monoclinic HfO2 in No. 14, interstitial Ag atom, spin magnetic moments of 1 and 0 μB in charge states +2 and +1, respectively; r²SCAN + one-dimensional multiphonon theory with HSE06 coupling (remark: one vibration describes it poorly; the host also self-traps holes; from an extrapolated curve; such values missed their lab check badly, and real capture can be far faster); direct multiphonon capture cross-section at 300 K (hole capture at charge +1): 8.3e-18 cm²